Simulation summary

Crystal & Symmetry & Case & Method & Result \\
\hline
GeP & - & two-dimensional crystal, 2L, θ = 180°, P atop Ge & HLE17 & electron affinity 5.5 eV \\
SrCaGe$_2$N$_2$ & P4mm & 1/1 superlattice & optB88-vdW & formation energy -0.8 eV per atom \\
EuHCl & P4/nmm & - & r2SCAN & formation energy -1.8 eV per atom \\
Nb$_6$CoRh intermetallic & Pm$\bar{3}$ & 1/1 superlattice & SevenNet-0 (machine-learned potential) & volume 17 Å³ per atom \\
NbIr$_3$ intermetallic & P6$_3$/mmc & - & MACE-MPA-0 (machine-learned potential) & formation energy -0.6 eV per atom \\
Au6CuPdIn2 & P3m1 & 2 + 2 superlattice & r2SCAN & volume 20 Å³ per atom \\
CoCu$_2$ intermetallic & Cmcm & - & HSE06 & density of states within about 0.4 eV of the Fermi level 0.292 states/eV per atom; spin polarisation near the Fermi level -23.45 %; largest spin moment on one atom 2.030 μB \\
Sn$_4$S$_2$Se$_5$Te & P3m1 & - & PBEsol & density of states within about 0.4 eV of the Fermi level 0.165 states/eV per atom \\